Mo((CH3)3CN)(N(CH3)2)2 adsorbed on Si-terminated Mo5Si3(110) / rev-vdW-DF2 / shortest interfacial Mo–Si bond, adsorbate Mo to surface Si 2.45 angstrom / shortest Mo(adsorbate)–Mo(surface) bond length 2.92 angstrom / shortest interfacial N–Mo bond, adsorbate N to surface Mo 2.12 angstrom / shortest interfacial N–Si bond, adsorbate N to surface Si 1.86 angstrom / maximum C-C bond length within the adsorbate 1.54 angstrom / longest molybdenum-nitrogen bond length in the adsorbate 2.45 angstrom
atomic Mo adsorbed on Si-terminated Mo3Si(110) precovered with 11.8 Si per nm², 1.35 nm² cell / rev-vdW-DF2 (remark: the surface itself rearranges) / shortest interfacial Mo–Si bond, adsorbate Mo to surface Si 2.50 angstrom / shortest Mo(adsorbate)–Mo(surface) bond length 2.63 angstrom